Calculated properties

[r2SCAN+U] FeIF3 [No. 14]: energy above hull = 173 meV/atom, density = 3.70 g/cm³, formation energy with spin-orbit coupling = -1.936 eV/atom
[r²SCAN] ErNaSe2 [No. 166]: volume = 25.0 Å³/atom
[r²SCAN] Pd4Mn [No. 87]: shear modulus = 53.8 GPa, Young's modulus = 146 GPa, Poisson ratio = 0.35, density = 10.7 g/cm³, hydrostatic bulk modulus = 166 GPa, universal anisotropy index = 1.9
[r2SCAN+rVV10] TlInCl2 [Amm2]: hole mass (along a) = 0.25 m_e, hole mass (along b) = 0.41 m_e, hole mass (along c) = 3.2 m_e